According to SOGGA11, HfNbW2C4 (space group Pmm2) has a formation energy per atom of -0.57 eV atom⁻¹.

According to HSE, SnSi3GeO9 (space group C2) has a formation energy per atom of -2.34 eV atom⁻¹.

According to GGA-PBEsol, CsLiSe (space group P4/nmm, No. 129) (remark: doubtful) has a conduction-band effective mass of 0.60 m0.

According to GGA-PBEsol, HSe (space group P-1) has a cell volume per atom of 17.6 Å^3/atom.

At the MACE-MPA-0 (machine-learned potential) level, LaOsH6 (space group R-3m, No. 166) (remark: doubtful: it relaxed to a cell whose proportions differ from the given one's by over 8%) shows a cell volume per atom of 9.1 Å^3/atom.

According to r2SCANh, CdGeN2 (cadmium germanium nitride) (space group I-42d, No. 122) has a calculated min. direct gap of 1.905 eV.

At the HSE level, Ga3BP4 (space group R3m, No. 160) (+2% [0001] uniaxial strain) shows a calculated min. direct gap of 1.645 eV.

At the HSE level, Mg2RuGa3 (space group R-3m) (-2% biaxial strain in the (0001) plane) shows a calculated band gap Eg of 0.00 eV.